Calculated properties

- monoclinic Zn2PdY2 (C2/m): r²SCAN Y 4d PDOS at E_F (states/eV/Y atom) 0.99, Pd 4d PDOS at E_F (states/eV/Pd atom) 0.13, Zn 3d PDOS at E_F (states/eV/Zn atom) 0.010
- orthorhombic GaMgBa2 (Cmcm): r²SCAN Ba 5d PDOS at E_F (states/eV/Ba atom) 0.77, Ga 4s PDOS at E_F (states/eV/Ga atom) 0.024, Ga 4p PDOS at E_F (states/eV/Ga atom) 0.45
- tetragonal Co2NpGe2 (I4/mmm): r²SCAN Np 6d PDOS at E_F (states/eV/Np atom) 0.38, Np 5f PDOS at E_F (states/eV/Np atom) 0.42, Co 3d PDOS at E_F (states/eV/Co atom) 0.60, Ge 4s PDOS at E_F (states/eV/Ge atom) 0.024, Ge 4p PDOS at E_F (states/eV/Ge atom) 0.17
- orthorhombic Zn5Rh6Ta (Cmmm): r²SCAN Ta 5d PDOS at E_F (states/eV/Ta atom) 0.32, Rh 4d PDOS at E_F (states/eV/Rh atom) 0.45, Zn 3d PDOS at E_F (states/eV/Zn atom) 0.016
- Hf3Ti2In4 (C2/m): r²SCAN Hf 5d PDOS at E_F (states/eV/Hf atom) 0.73, Ti 3d PDOS at E_F (states/eV/Ti atom) 0.67, In 5s PDOS at E_F (states/eV/In atom) 0.018, In 5p PDOS at E_F (states/eV/In atom) 0.17
- rhombohedral VPu3Li3S8 (R-3m): r²SCAN Pu 6d PDOS at E_F (states/eV/Pu atom) 0.037, Pu 5f PDOS at E_F (states/eV/Pu atom) 2.27, V 3d PDOS at E_F (states/eV/V atom) 0.15, S 3p PDOS at E_F (states/eV/S atom) 0.023
- K4NaHg3F12 (Im-3m): r²SCAN Hg 5d PDOS at E_F (states/eV/Hg atom) 0.61, F 2p PDOS at E_F (states/eV/F atom) 0.27
- hexagonal Ag3Mg2Ge (P63/mmc): r²SCAN Ag 4d PDOS at E_F (states/eV/Ag atom) 0.042, Ge 4s PDOS at E_F (states/eV/Ge atom) 0.027, Ge 4p PDOS at E_F (states/eV/Ge atom) 0.48
- orthorhombic PtSc2Y (Immm): r²SCAN Y 4d PDOS at E_F (states/eV/Y atom) 0.89, Sc 3d PDOS at E_F (states/eV/Sc atom) 1.12, Pt 5d PDOS at E_F (states/eV/Pt atom) 0.18
- orthorhombic Ga2AuTi (Cmcm): r²SCAN Ti 3d PDOS at E_F (states/eV/Ti atom) 0.58, Au 5d PDOS at E_F (states/eV/Au atom) 0.051, Ga 4s PDOS at E_F (states/eV/Ga atom) 0.025, Ga 4p PDOS at E_F (states/eV/Ga atom) 0.13
- tetragonal Ru2EuSi2 (I4/mmm): r²SCAN Eu 5d PDOS at E_F (states/eV/Eu atom) 0.39, Eu 4f PDOS at E_F (states/eV/Eu atom) 1.38, Ru 4d PDOS at E_F (states/eV/Ru atom) 0.50, Si 3p PDOS at E_F (states/eV/Si atom) 0.19
- tetragonal ZnY2Si2 (P4/mbm): r²SCAN Y 4d PDOS at E_F (states/eV/Y atom) 0.43, Zn 3d PDOS at E_F (states/eV/Zn atom) 0.012, Si 3p PDOS at E_F (states/eV/Si atom) 0.16